First-principles data

Compound; Space group; Functional; Result
Rh12NiFe3; P4/mmm, tetragonal; r2SCAN; "mean atoms-in-molecules (AIM) basin volume for Fe 9.8 Å^3; mean atoms-in-molecules (AIM) basin volume for Ni 10.3 Å^3; mean atoms-in-molecules (AIM) basin volume for Rh 14.5 Å^3"
Bi4Ag4Ca3; Immm, orthorhombic; r2SCAN+rVV10; "mean atoms-in-molecules (AIM) basin volume for Ca 15.8 Å^3; mean atoms-in-molecules (AIM) basin volume for Ag 23.2 Å^3; mean atoms-in-molecules (AIM) basin volume for Bi 36.8 Å^3"
FeAgF4; Pmna, orthorhombic; r2SCAN+U; "mean atoms-in-molecules (AIM) basin volume for Ag 20.6 Å^3; mean atoms-in-molecules (AIM) basin volume for Fe 7.2 Å^3; mean atoms-in-molecules (AIM) basin volume for F 13.3 Å^3"
Ta4NbW5; P4/mmm; r2SCAN; "mean atoms-in-molecules (AIM) basin volume for Ta 14.7 Å^3; mean atoms-in-molecules (AIM) basin volume for Nb 14.2 Å^3; mean atoms-in-molecules (AIM) basin volume for W 19.0 Å^3"
Sc4GeAs2Se; P2/m, monoclinic; r2SCAN; "mean atoms-in-molecules (AIM) basin volume for Sc 11.3 Å^3; mean atoms-in-molecules (AIM) basin volume for Ge 30.5 Å^3; mean atoms-in-molecules (AIM) basin volume for As 30.1 Å^3; mean atoms-in-molecules (AIM) basin volume for Se 29.3 Å^3"
NbNa2F6; P4_2/mnm, tetragonal; r2SCAN; "mean atoms-in-molecules (AIM) basin volume for Na 8.2 Å^3; mean atoms-in-molecules (AIM) basin volume for Nb 10.5 Å^3; mean atoms-in-molecules (AIM) basin volume for F 16.9 Å^3"
CsK2Fe3(P2O7)2Cl; P-1; r2SCAN+U; "mean atoms-in-molecules (AIM) basin volume for Cs 35.5 Å^3; mean atoms-in-molecules (AIM) basin volume for K 19.1 Å^3; mean atoms-in-molecules (AIM) basin volume for Fe 11.0 Å^3; mean atoms-in-molecules (AIM) basin volume for P 2.9 Å^3; mean atoms-in-molecules (AIM) basin volume for O 16.0 Å^3; mean atoms-in-molecules (AIM) basin volume for Cl 31.6 Å^3"
SrMg4Sn2; P42/mnm; r2SCAN; "mean atoms-in-molecules (AIM) basin volume for Sr 21.9 Å^3; mean atoms-in-molecules (AIM) basin volume for Mg 11.8 Å^3; mean atoms-in-molecules (AIM) basin volume for Sn 57.5 Å^3"
BiPdMg2; Pmma, orthorhombic; r2SCAN; "mean atoms-in-molecules (AIM) basin volume for Mg 7.2 Å^3; mean atoms-in-molecules (AIM) basin volume for Pd 32.6 Å^3; mean atoms-in-molecules (AIM) basin volume for Bi 42.0 Å^3"
BiAg2Mg3; P4/mmm, tetragonal; r2SCAN; "mean atoms-in-molecules (AIM) basin volume for Mg 7.2 Å^3; mean atoms-in-molecules (AIM) basin volume for Ag 32.3 Å^3; mean atoms-in-molecules (AIM) basin volume for Bi 39.8 Å^3"
ZrCe2Rb2Se6; C2/m, monoclinic; r2SCAN+rVV10; "mean atoms-in-molecules (AIM) basin volume for Rb 29.5 Å^3; mean atoms-in-molecules (AIM) basin volume for Ce 21.3 Å^3; mean atoms-in-molecules (AIM) basin volume for Zr 13.8 Å^3; mean atoms-in-molecules (AIM) basin volume for Se 39.2 Å^3"
PdNi3Ge4; Pm, monoclinic; r2SCAN; "mean atoms-in-molecules (AIM) basin volume for Ni 12.1 Å^3; mean atoms-in-molecules (AIM) basin volume for Pd 16.5 Å^3; mean atoms-in-molecules (AIM) basin volume for Ge 14.9 Å^3"
Sn2AuPtBa; P4/nmm, tetragonal; r2SCAN; "mean atoms-in-molecules (AIM) basin volume for Ba 26.0 Å^3; mean atoms-in-molecules (AIM) basin volume for Pt 28.1 Å^3; mean atoms-in-molecules (AIM) basin volume for Au 26.5 Å^3; mean atoms-in-molecules (AIM) basin volume for Sn 22.6 Å^3"
KBeAs; Pnma; r2SCAN; "mean atoms-in-molecules (AIM) basin volume for K 22.8 Å^3; mean atoms-in-molecules (AIM) basin volume for Be 3.2 Å^3; mean atoms-in-molecules (AIM) basin volume for As 47.4 Å^3"
MoCaKCl6; P-31c, trigonal; r2SCAN+U+rVV10; "mean atoms-in-molecules (AIM) basin volume for K 21.4 Å^3; mean atoms-in-molecules (AIM) basin volume for Ca 13.2 Å^3; mean atoms-in-molecules (AIM) basin volume for Mo 14.1 Å^3; mean atoms-in-molecules (AIM) basin volume for Cl 34.2 Å^3"
LaPd2Al8; C2/m; r2SCAN; "mean atoms-in-molecules (AIM) basin volume for La 22.6 Å^3; mean atoms-in-molecules (AIM) basin volume for Pd 31.9 Å^3; mean atoms-in-molecules (AIM) basin volume for Al 13.8 Å^3"
Pd2Mg2Si; C2/c, monoclinic; r2SCAN; "mean atoms-in-molecules (AIM) basin volume for Mg 6.3 Å^3; mean atoms-in-molecules (AIM) basin volume for Pd 25.8 Å^3; mean atoms-in-molecules (AIM) basin volume for Si 19.7 Å^3"
La2Rh3PtSi4; P-4m2; r2SCAN; "mean atoms-in-molecules (AIM) basin volume for La 19.8 Å^3; mean atoms-in-molecules (AIM) basin volume for Rh 20.0 Å^3; mean atoms-in-molecules (AIM) basin volume for Pt 22.2 Å^3; mean atoms-in-molecules (AIM) basin volume for Si 13.8 Å^3"
Al2AgBa; Cmcm, orthorhombic; r2SCAN; "mean atoms-in-molecules (AIM) basin volume for Ba 30.2 Å^3; mean atoms-in-molecules (AIM) basin volume for Ag 31.1 Å^3; mean atoms-in-molecules (AIM) basin volume for Al 21.6 Å^3"
LaBa2Te3; C2/m, monoclinic; r2SCAN+rVV10; "mean atoms-in-molecules (AIM) basin volume for Ba 29.4 Å^3; mean atoms-in-molecules (AIM) basin volume for La 25.4 Å^3; mean atoms-in-molecules (AIM) basin volume for Te 50.5 Å^3"
SnAu6Cu; C2/m, monoclinic; r2SCAN; "mean atoms-in-molecules (AIM) basin volume for Cu 11.6 Å^3; mean atoms-in-molecules (AIM) basin volume for Au 18.6 Å^3; mean atoms-in-molecules (AIM) basin volume for Sn 17.7 Å^3"
Tl2HgIn2Cl6; P-1; r2SCAN+rVV10; "mean atoms-in-molecules (AIM) basin volume for Tl 29.4 Å^3; mean atoms-in-molecules (AIM) basin volume for Hg 33.8 Å^3; mean atoms-in-molecules (AIM) basin volume for In 19.5 Å^3; mean atoms-in-molecules (AIM) basin volume for Cl 28.3 Å^3"
PdIn8Sn2; C2/m; r2SCAN; "mean atoms-in-molecules (AIM) basin volume for Pd 22.0 Å^3; mean atoms-in-molecules (AIM) basin volume for In 25.6 Å^3; mean atoms-in-molecules (AIM) basin volume for Sn 29.4 Å^3"
LaYMg6; R-3m; r2SCAN; "mean atoms-in-molecules (AIM) basin volume for La 31.6 Å^3; mean atoms-in-molecules (AIM) basin volume for Y 24.0 Å^3; mean atoms-in-molecules (AIM) basin volume for Mg 24.6 Å^3"